Within DFT (r2SCAN), a freestanding 0.22-nm-thick (111)-oriented thin film of Rh (metallic rhodium) [Fm-3m] (number of atomic layers N = 1) (remark: this method missed its lab check on elements' work functions; magnetic here, unlike the bulk, perhaps spuriously) is found to have a work function of 5.47 eV.
Within transition-state theory on HSE06-D3(BJ)//r2SCAN+rVV10, the reaction O-H* + Zr(NMe2)4 → O-Zr(NMe2)3* + HNMe2 (Zr(NMe2)4 = tetrakis(dimethylamido)zirconium) at a full inhibitor layer of bis(dimethylamino)dimethylsilane (bound by SiMe2(NMe2)2 + H* → SiC4H12N* + C2H7N; 2.3 per nm²), less one molecule per cell, on hydroxylated monoclinic ZrO2(-111), with 4.5 bridging OH per nm² (1.33 nm² cell, gas at 10 Pa) (remark: not checked against measurements; with estimated vibrations) is found to have a Arrhenius activation energy of the reaction from the adsorbed state (250 °C) of 0.45 eV, a log10 of the rate constant of the reaction from the adsorbed state in s⁻¹ (250 °C) of 8.8, a log10 of the reverse rate constant in s⁻¹ (250 °C) of 7.9 and a log10 of the reaction probability per collision (250 °C) of 0.0.
Within rev-vdW-DF2, an adlayer of NH on Si-terminated CoSi2(111) (1.12 nm² cell) (remark: not checked against measurements) is found to have a mean formation energy per adsorbate (0.9 per nm², against NH3(g) and H2(g)) of 0.29 eV.
The reaction Si-CH3 + H2 → Si-H + CH4 of one molecule with one Si-CH3 bond in hydrogenated amorphous silicon carbonitride (SiCN:H) with 39% H (modelled as Si36N22C28H54) (at one 1.87 Å bond picked for a low transition state, with the attacked Si bonded to 2 N and 2 C, and the leaving C to 3 H and 1 Si at angles of 109°, 110° and 114° to the bond, with the molecule beside it, before it reacts) was studied in r2SCAN+rVV10 (remark: the glass is a bond-switching model), where its Bader charge of the attacked Si equals 2.90 e, its Bader charge of the leaving C equals -0.70 e, its Bader charge of the molecule's attacking H equals 0.00 e and its Bader charge of the transferred H equals -0.01 e.
Ni on In's site in zinc-blende InSb [F-43m] (with the pure elements as reservoirs) was studied in r2SCAN+rVV10 with HSE06 band edges (remark: an unsure finite-size correction; not checked against measurements), where its formation energy with Fermi level in mid gap equals 1.74 eV and its most stable charge with Fermi level in mid gap equals -1 e.
Within LAK on r2SCAN geometries, an O atom (bonded to 1 Ga and 2 Zn; 3.95 Å from the defect) at an O vacancy (charge +2; the missing O was bonded to 2 In and 1 Ga; nearest metals In at 2.2 Å, Ga at 2.3 Å, In at 2.4 Å, In at 3.3 Å and Ga at 3.6 Å) in a-InGaZnO4 (low density, 5.53 g/cc) (remark: such values missed their lab check; a learned potential made the glass) is found to have a quadrupole coupling C_Q of ¹⁷O of 4.12 MHz.
Within ωB97M-V/C-PCM//B3LYP-D4, the aqueous cleavage of the Si-O bond of Si(C3H7)(OH)2-OSiH3 (a cluster model of a low-k film or a silane's monolayer) by acid hydrolysis with H3O⁺ (3 further explicit waters, etchant at 1 mol/L, associative path) (remark: this method missed its lab check; the change with temperature is unreliable; probably too high, as the hydronium must stay beside the bond) is found to have a log10 of the Eyring rate per bond in s⁻¹ (80 °C, 1 mol/L of etchant) of -2.0 and a log10 of the Eyring rate per bond in s⁻¹ (160 °C, 1 mol/L of etchant) of -1.2.
Within rev-vdW-DF2, CHCO* → CHC* + O* on Ru(10-15) (remark: this method missed its lab check) is found to have an activation barrier from the adsorbed reactant of 0.64 eV.
Within DFT (r2SCAN), the bcc Mo(110) / L12 Ni3Si(111) junction (lower crystal first, 12:4 ratio of surface cells, max. strain 2.5%, 7° between close-packed directions of adjacent crystals) (remark: an idealized interface) is found to have a net Bader charge per area of the lower Mo of 2.9 e/nm² and a net Bader charge per area of the upper Ni3Si of -2.9 e/nm².
Silver impurity atoms dissolved in Ta2C (ditantalum carbide) [P-3m1] (element-rich limits at μi = μi(pure element) or where a vacancy formation energy reaches zero, other compounds neglected) was studied in RPBE on r2SCAN geometries (remark: the same calculation in r2SCAN missed its lab check), where its equilibrium activation energy of diffusion by Ta vacancies, from its most stable site (Ta-rich) equals 7.45 eV and its equilibrium activation energy of diffusion by Ta vacancies, from its most stable site (C-rich) equals 6.46 eV.
Within rev-vdW-DF2, Ti(CH3)F3 adsorbed on Al-terminated Al3Ti(110) (remark: this method missed its lab check) is found to have a formation energy (against Ti(s), CH4(g), HF(g) and H2(g)) of -5.80 eV.
Within DFT (r2SCAN), zinc blende Al0.67Sc0.33N with Zn on 6.25% of the cation sites and compensating vacancies on 2.08% of the N sites (stress-free, one quasi-random Al29Sc16Zn3N47 cell) (remark: the same calculation in HSE06 missed its lab check) is found to have a calculated band gap (counting any defect levels) of 0.9 eV.
Within HSE06 (partly with r2SCAN force constants) + T-matrix and Boltzmann transport, Zr on C's site in 4H-SiC [P63mc] (4H polytype, quasi-cubic (k) C site, charge +2, Zr relaxed off the site, no free-carrier scattering, 1e20 defects/cm³, averaged over directions) (remark: the same calculation in r2SCAN missed its lab check on dopants that give free carriers; the defect's scattering is probably a little low; from a small supercell, whose images affect the defect strongly) is found to have a lattice thermal conductivity at 300 K (free paths limited by boundaries to 20 nm) of 20.3 W/(m K), a lattice thermal conductivity at 300 K (free paths limited by boundaries to 100 nm) of 36.0 W/(m K) and a lattice thermal conductivity at 300 K (free paths limited by boundaries to 1000 nm) of 53.8 W/(m K).
aqueous-phase silicon–nitrogen bond hydrolysis assisted by H3PO4 in silicon nitride modeled as the Si(NH2)2F-N(SiH3)2 cluster (extra explicit waters: 3, etchant: 1 M, mechanism: associative) was studied in r2SCAN-D4/SMD//B3LYP-D4 (remark: this method missed its lab check), where its Gibbs energy of the fourth transition state relative to the separated reactants (Si-O forms, 25 °C) equals -35.4 kJ/mol, its Gibbs energy of the fourth intermediate relative to the separated reactants (adduct, 25 °C) equals -53.4 kJ/mol, its Gibbs energy of the fifth intermediate relative to the separated reactants (adduct, 25 °C) equals -60.2 kJ/mol, its Gibbs energy of the sixth transition state relative to the separated reactants (H transfer, 25 °C) equals -37.6 kJ/mol, its Gibbs energy of the sixth intermediate relative to the separated reactants (adduct, 25 °C) equals -51.2 kJ/mol and its Gibbs energy of the seventh transition state relative to the separated reactants (Si-N breaks, 25 °C) equals -35.5 kJ/mol.
the H2NO + H⁻ channel of DEA to gaseous NH2OH (parent molecule: hydroxylamine) was studied in ωB97M-V//ωB97X-D3(BJ) (remark: not checked against measurements), where its thermochemical threshold energy at 0 K equals 2.39 eV.
Au on Nb's site at the top of the slip by 1/2[1-11] on (110) in Nb [Im-3m] was studied in DFT (r2SCAN) (remark: not checked against measurements), where its segregation energy (on the site nearest the fault plane, negative if bound) equals 0.212 eV, its segregation energy (on the lowest site near the fault, negative if bound) equals 0.072 eV and its change in the fault energy per 1% of sites (estimated for a dilute random solution) equals 20.5 mJ/m².
Within hybrid DFT (HSE06), an N vacancy near the interface of Al2O3 on GaN(0001) (1.5 Å into the GaN from interface 1, the Ga face, (0001), of GaN against Al2O3, total charge +2, reaction: H in the N vacancy → the vacancy + H on a nearby anion) (remark: one path at one site in one model; more than one step, with one saddle converged; not checked against measurements) is found to have a forward barrier of 1.17 eV and a reverse barrier of 1.12 eV.
Interstitial As in diamond cubic Si [Fd-3m] (net spin 0 μB at charge +3 and 1 μB at charge +2) was studied in DFT (r2SCAN) (remark: the same atoms are lower as another defect; it has rearranged away from the named sites; one charge is never the lowest (negative U); one vibration describes it poorly; such values missed their lab check), where its effective phonon energy (charge +3, along the +3/+2 configuration coordinate) equals 28 meV and its effective phonon energy (charge +2, along the +3/+2 configuration coordinate) equals 14 meV.
A Zn atom (bonded to 3 O; to 4 O without the defect; 3.64 Å from the defect) at interstitial H (charge -1; as H on metal; nearest metals Zn at 1.7 Å, In at 2.0 Å, In at 2.8 Å, In at 3.0 Å and Zn at 3.1 Å) in amorphous mixed oxide of indium, gallium and zinc in the atomic proportions 5:1:6 was studied in DFT (r2SCAN) (remark: not checked against measurements; a learned potential made the glass; usually not the lowest form at this charge; without the cell's charged background, about 0.2 eV higher per unit of positive charge; with the core hole its sign may differ), where its initial-state Zn 1s binding-energy shift (relative to its element's mean in the defect-free film) equals 0.54 eV and its initial-state Zn 1s binding-energy shift (relative to the same atom without the defect) equals 0.22 eV.
A surface Si atom (bonded to Si and 4 Ti, and to Al of the adsorbate; 0.2 Å below the adsorbate-free surface's top heavy atom) beside reacted AlCl3 (inserted into a surface bond) on bare C54-phase TiSi2(001) (areal coverage of 0.64 per square nanometer) was studied in r2SCAN+rVV10 (remark: the thin slab distorts; the surface is metastable, as it has a lower form; other products may be lower), where its bond length Si-Si equals 2.36 Å, its shortest bond length Si-Ti equals 2.57 Å, its longest bond length Si-Ti equals 2.86 Å and its bond length Si-Al (to the adsorbate) equals 2.65 Å.
Within HSE06 ΔSCF on r2SCAN+rVV10 geometries, an O atom (bonded to C and Si, and to Hf of the surface) of intact adsorbed SiMe3(OEt) on amorphous HfO2 with 6.7 OH groups/nm² (areal coverage of 0.84 per square nanometer) (remark: its lab check passed, but had no case like this; one small patch, and a learned potential made the glass) is found to have a core-level O 1s binding energy (from the vacuum level of the adsorbate-free surface, calibrated to one measured line) of 537.09 eV and a core-level O 1s binding-energy shift (relative to the substrate's own line) of 2.74 eV.
In11Ni6La5 [Cmmm] (r2SCAN-optimized geometry with lattice parameters c < a < b) was studied in LAK + Boltzmann transport with a constant mean free path (remark: not checked against measurements), where its transverse orbital magnetoresistance Δρ/ρ (averaged over three axes, with field times mean free path at 100 T nm) equals 3.2 %, its transverse orbital magnetoresistance Δρ/ρ (averaged over three axes, with field times mean free path at 1000 T nm) equals 77 %, its longitudinal orbital magnetoresistance Δρ/ρ (averaged over three axes, with field times mean free path at 100 T nm) equals 1.5 % and its longitudinal orbital magnetoresistance Δρ/ρ (averaged over three axes, with field times mean free path at 1000 T nm) equals 27 %.
Within optB88-vdW//rev-vdW-DF2, atomic H on CH2CHCH2-precovered Ir(111) (1.9 CH2CHCH2/nm²) (1.03 nm² of surface per periodic cell) (remark: the same calculation in rev-vdW-DF2 missed its lab check on clean surfaces) is found to have a formation energy (against H2(g)) of -0.42 eV and a change in adsorption energy from the clean surface (positive if weaker) of 0.06 eV.
an unsupported 6-cation-layer Hf0.5Zr0.5O2 (101) slab cleaved from the tetragonal P42/nmc phase (indexed with a = 3.6 Å, b = 3.6 Å, c = 5.2 Å, alternating Hf/Zr layers, no adsorbates) was studied in r2SCAN+rVV10 (remark: not checked against measurements), where its mean bond length in cation layer 1 (counted from the surface, mean of both faces) equals 2.159 Å, its mean bond length in cation layer 2 (counted from the surface, mean of both faces) equals 2.155 Å and its mean bond length in cation layer 3 (counted from the surface, mean of both faces) equals 2.155 Å.
(111) cleavage of TiAl (titanium monoaluminide) [P4/mmm] (Strukturbericht L10, cut through an interlayer gap of 2.31 Å, both terminating planes containing Ti and Al) was studied in DFT (r2SCAN) (remark: r2SCAN probably overstates the clean faces' magnetism), where its largest atomic magnetic moment (at a rigid opening of 0.45 Å) equals 0.66 μB, its largest atomic magnetic moment (at a rigid opening of 0.6 Å) equals 0.69 μB, its largest atomic magnetic moment (at a rigid opening of 0.65 Å) equals 0.70 μB, its largest atomic magnetic moment (at a rigid opening of 0.8 Å) equals 0.72 μB, its largest atomic magnetic moment (at a rigid opening of 1.05 Å) equals 0.78 μB and its largest atomic magnetic moment (at a rigid opening of 1.4 Å) equals 0.90 μB.
the fourth transition state in the aqueous cleavage of the Si-N bond of Si(NH2)2(OH)-NHSiH3 (a cluster model of silicon nitride) by NH3 (3 further explicit waters, etchant at 1 mol/L, associative path; at this point: Si-N breaks) was studied in ωB97M-V/SMD//B3LYP-D4, where its Si-N Wiberg bond order (bond to the leaving group) equals 0.16, its intrinsic atomic orbital charge on the central Si equals 1.74 e and its intrinsic atomic orbital charge on the leaving N equals -0.98 e.
Within DFT (PBEsol), vacancy-compensated Pb-doped Pca2₁ Hf0.5Zr0.5O2, Pb on 6.25% of cation sites and vacancies on 3.12% of O sites (fully relaxed, single Hf15Zr15Pb2O62 SQS) (remark: not checked against measurements) is found to have a lattice constant a of 5.274 Å, a lattice constant b of 5.026 Å and a lattice constant c of 5.093 Å.
CH3N(CH2)CH3* + O* → CH3N(CH)CH3* + OH* on W(110) was studied in r2SCAN+rVV10//rev-vdW-DF2 (remark: the same calculation in rev-vdW-DF2 missed its lab check), where its activation barrier from the separately adsorbed reactants equals 1.42 eV.
the aqueous cleavage of the Si-O bond of Si(OH)2F-OSiH3 (a cluster model of SiO2) by OH⁻ with N(CH3)4⁺ (3 further explicit waters, etchant at 1 mol/L, its parts already together, associative path) was studied in r2SCAN-D4/SMD//B3LYP-D4 (remark: this method missed its lab check), where its Gibbs energy barrier at 25 °C (largest rise from the reactants or any minimum reached first) equals 51.2 kJ/mol and its log10 of the Eyring rate per bond in s⁻¹ (25 °C, 1 mol/L of preassociated etchant) equals 3.8.
The reaction CH3* + H* → CH4(g) (recombinative desorption) at two bonded surface atoms (Sc-CH3 and N-H) on otherwise uncovered (10-10) surface of GaN (cell cross-section 1.32 nm² parallel to the surface) was studied in HSE06-D3(BJ)//r2SCAN+rVV10 (remark: not checked against measurements), where its reaction energy (to the separated products) equals 0.77 eV.
HfCl4 adsorbed on a full inhibitor layer of bis(dimethylamino)dimethylsilane (bound by SiMe2(NMe2)2 → SiC6H17N2* + ½ H2; 1.2 per nm²), less one molecule per cell, on bare Pt(111) (1.67 nm² cell) was studied in optB88-vdW//r2SCAN+rVV10 (remark: not checked against measurements; a better pose may have been missed), where its molecular adsorption energy (negative if bound) equals -2.08 eV.
HfCl4 adsorbed on fluorinated rutile SnO2(110), with 4.7 terminal F and 4.7 bridging F per nm² (coverage 0.78 per nm², intact) was studied in r2SCAN+rVV10 (remark: partly dissociated, with a bond stretched by over 18%; a bond of the surface opens), where its net Bader charge on the adsorbate equals 0.21 e and its vacuum level shift on adsorption equals 0.20 eV.